DFT results

Task: estimate the ωB97M-V without VV10//ωB97X-D3(BJ) result for gaseous RuHF2 (name: difluorohydridoruthenium) (remark: not checked against measurements).
Answer: average static electronic dipole polarizability 5.23 Å^3

Q: What does r2SCAN+rVV10 give for the band of the scissor of SiH2 bonded to C and Cl (one mode per cell) at the reacting site after the step SiH2Cl2(g) → SiH2Cl* + Cl* (at the two atoms of one dimer (bare Si and bare C)) on otherwise H-covered Si(001)-2×1 (2.4 nm² cell) (remark: the product may have lower forms)?
A: The ω_harm is 951 cm^-1 and the harmonic wavenumber ν̃ of the deuterated analogue (D instead of H) is 685 cm^-1.